Calculated properties

When the reaction O-H* + O-SiH2(NEt2)* → (O)2SiH2* + HNEt2 (later ligand exchange; following O-H* + SiH2(NEt2)2 → O-SiH2(NEt2)* + HNEt2; the grafted Si is bonded to one O of the surface) on hydroxylated monoclinic HfO2(001), with 7.6 bridging OH per nm² (1.06 nm² cell) is calculated with HSE06-D3(BJ)//r2SCAN+rVV10 (remark: r2SCAN+rVV10 missed its lab check on barriers), the reaction barrier is 0.90 eV and the backward activation energy from the adsorbed product complex is 1.61 eV. We ran HSE06 ΔSCF on r2SCAN+rVV10 geometries on an O atom (in a molecule with no bond to the surface; bonded to H and P; donating an H bond to O; one of 2 alike) of intact adsorbed BuPO3H2 on trimethylsilylated α-cristobalite SiO2(101) (2.4 OSiMe3/nm², 2.4 OH/nm²) (adsorbed at an areal density of 0.61/nm²) (remark: its lab check passed, but had no case like this; one of several forms of this termination) and found that its O 1s binding energy (referenced to the vacuum level of the adsorbate-free surface, calibrated to one measured line) is 537.79 eV and its O 1s core-level shift with respect to the substrate line is 0.56 eV.